First-principles data

| Formula | Case | Method | Remark | Wave number (harmonic) [cm^-1] |
|---|---|---|---|---|
| OH-terminated amorphous SiO₂ (4.1 OH nm⁻²) | band of the symmetric Si-O stretch of O bonded to C and Si (mixed with the symmetric Si-O stretch of O bonded to two Si; motion of the slab's own bonds; one mode per cell) at the reacting site after the step O-H* + Si(nPr)(OMe)3 → O-Si(OMe)3* + C3H8, 1.5 nm² surface cell | DFT (PBEsol) | such values missed their lab check in r2SCAN+rVV10; one small patch, and a learned potential made the glass; the product may have lower forms; less sure, as it couples to atoms that were held | 614 |